Simulation summary

r2SCAN gives ZrFe5Si3 (space group P4/mmm) a formation energy of -0.40 eV/atom.

r2SCAN predicts that Sc6O (space group Pnma) has a formation energy of -0.89 eV/atom.

r2SCAN+rVV10 predicts that CoTe2I (space group No. 12) has a formation energy of -0.13 eV/atom.

r2SCAN+rVV10 gives C20H18CoN6O10 (space group No. 2) a formation energy of -0.44 eV/atom.

r2SCAN predicts that Mg5In2Sn (space group No. 139) has a formation energy of -0.12 eV/atom.

r2SCAN+U predicts that Mg30NiCoO32 (space group P4/mmm) has a formation energy of -2.94 eV/atom.

r2SCAN+rVV10 predicts that SrAl2Te2Se2 (space group No. 66) has a formation energy of -1.21 eV/atom.

r2SCAN predicts that VCoRuAl (space group No. 216) has a formation energy of -0.53 eV/atom.

r2SCAN gives LaPd4Ag2 (space group I4/mmm) a formation energy of -0.46 eV/atom.

r2SCAN gives Ca8AgGa2 (space group No. 12) a formation energy of -0.28 eV/atom.

r2SCAN+rVV10 gives CsK2AgO (space group No. 123) a formation energy of -0.61 eV/atom.

r2SCAN+rVV10 predicts that PtInF6 (space group No. 12) has a formation energy of -1.99 eV/atom.

r2SCAN gives CsHgPdF5 (space group No. 74) a formation energy of -1.92 eV/atom.

r2SCAN+U predicts that LaNiO3 (space group No. 62) has a formation energy of -2.48 eV/atom.

r2SCAN+rVV10 gives RbK2BAs2 (space group C2/c) a formation energy of -0.50 eV/atom.

r2SCAN+U+rVV10 gives KNaCo2Br8 (space group No. 1) a formation energy of -0.84 eV/atom.

r2SCAN+U gives Cs2NaNpF6 (space group Fm-3m) a formation energy of -3.42 eV/atom.

r2SCAN gives GaCr3S5 (space group No. 1) a formation energy of -0.89 eV/atom.

r2SCAN predicts that ScIr4ZnGa2 (space group No. 123) has a formation energy of -0.65 eV/atom.

r2SCAN predicts that K2Li(SCN)3 (space group No. 33) has a formation energy of -0.52 eV/atom.

r2SCAN predicts that LaScCu2 (space group No. 123) has a formation energy of -0.17 eV/atom.

r2SCAN predicts that SrZrPd2Sb2 (space group No. 164) has a formation energy of -0.94 eV/atom.

r2SCAN predicts that Pd3CuTe (space group P21/m) has a formation energy of -0.18 eV/atom.

r2SCAN gives PdAuZn (space group No. 8) a formation energy of -0.38 eV/atom.